Simulation summary

Sn<sub>4</sub>GeS<sub>4</sub>Se<sub>6</sub> (P1), Al<sub>Sn</sub> (site 4 of 4), sublattice concentration 1/8 | rVV10 | theoretical gap between filled and empty levels: 0.000 eV
BaSr<sub>2</sub>Lu<sub>4</sub>O<sub>9</sub> (R3) | MACE-MPA-0 (machine-learned potential) | bulk modulus: 116 GPa
In<sub>2</sub>Sn<sub>5</sub> (Immm) | HSE12 | density of states within about 0.2 eV of the Fermi level: 0.444 states/eV per atom
Sb<sub>4</sub>Se<sub>3</sub> (C2/m), P<sub>Se</sub> (site 3 of 3), sublattice concentration 1/18 | rev-vdW-DF2 | substitution energy: 0.75 eV
Rb<sub>2</sub>SnTe<sub>5</sub> (Fmmm), Sb<sub>Te</sub> (6-fold site), sublattice concentration 1/20 | HSE | theoretical widest gap near the Fermi level: 0.769 eV | theoretical gap between filled and empty levels: 0.769 eV | net spin moment of the cell: 1 μB | largest spin moment on one atom: 0.349 μB
Ga<sub>3</sub>BP<sub>4</sub> (Amm2) | r²SCAN-L | mean electron mass: 0.33 m_e
HfTiV<sub>2</sub>O<sub>8</sub> (Pm) | GGA-PBEsol | volume: 16.6 Å³/atom
MnFe<sub>2</sub>ZnN (P4/mmm), Ni<sub>Fe</sub>, sublattice concentration 1/12 | r²SCAN (remark: doubtful) | substitution energy: -0.21 eV
Zr<sub>3</sub>Co<sub>2</sub>PtAl<sub>3</sub> (P-62m) | HSE03 | density of states within about 0.2 eV of the Fermi level: 0.445 states/eV per atom
HfTiNi2 (R-3m) | HSEsol | density of states within about 0.2 eV of the Fermi level: 0.379 states/eV per atom | mean Fermi velocity: 3.348 10⁵ m/s
Zr<sub>3</sub>RuAl<sub>3</sub>Ge<sub>2</sub> (P31m), In<sub>Ge</sub>, sublattice concentration 1/6 | r²SCAN | density of states within about 0.4 eV of the Fermi level: 0.504 states/eV per atom
Cs2SiH6 (Fm-3m), (110) surface, 5.9 Å film | GGA-PBEsol | ionization energy: 4.25 eV
CaCuO2 (Cmmm), (110) surface, 13.5 Å film | HSE (remark: doubtful: it includes the strain energy of another functional's geometry) | surface energy: 1.26 J/m2
ScAgAs<sub>2</sub>, (101)-oriented film, about 11 Å thick, orientation given in the ordered crystal's axes, with cadmium in place of the outermost silver | HISS | work function: 3.16 eV
ScHfIr<sub>2</sub> (I4/mmm) | PET-OMAD-S (machine-learned potential) (remark: without LO-TO splitting) | top optical phonon: 264 cm-1
Y<sub>4</sub>PdCu<sub>2</sub>Zn (R-3m), (11-20) surface, slab thickness = 12.2 Å | HSE | work function: 3.29 eV